First-principles data

| Compound | System | Theory | Remark | Smallest-magnitude principal value of the ²⁷Al hyperfine tensor [MHz] | Intermediate-magnitude principal component of A(²⁷Al) [MHz] | ²⁷Al principal hyperfine constant Aii (largest in magnitude) [MHz] |
|---|---|---|---|---|---|---|
| w-aluminium nitride | Ir_Al center, charge -2, spin 1, about C3v symmetry, nucleus: Al with 4 N at 1.82 to 1.91 Å, 3.48 Å from the atom with the most spin, mean of 3 alike | HSE06 | the isotropic part lacks core polarization | -1.90 | -2.68 | -3.05 |
| alpha-aluminum(III) oxide | (C_Al + Cl_O) complex, charge +1, spin 1/2, about C1 symmetry, nucleus: Al with 6 O at 1.85 to 2.17 Å, 2.8 Å from the atom with the most spin | HSE06 | the isotropic part lacks core polarization | 10.3 | 10.6 | 14.1 |